PrLuO3 perovskite
functional: r2SCAN meta-GGA
remark: without LO-TO splitting
highest Γ-point phonon frequency: 639 cm^-1

Sr5OSe4 [I4, no. 79]
functional: r2SCAN+rVV10
avg. on-site spring constant k of Sr: 85 N/m
avg. on-site spring constant k of O: 54 N/m
avg. on-site spring constant k of Se: 84 N/m

CdSe [R3m, no. 160]
functional: HSE06 with spin–orbit coupling
n_i(900 K): 2.9e+15 cm⁻³

MgZn3Se4 [I-42m], holes
functional: HSE06 with spin–orbit coupling
S (900 K, doping 1e+18 cm⁻³): 686 μV/K
S (900 K, doping 1e+19 cm⁻³): 488 μV/K
S (900 K, doping 1e+20 cm⁻³): 295 μV/K
S (900 K, doping 1e+21 cm⁻³): 134 μV/K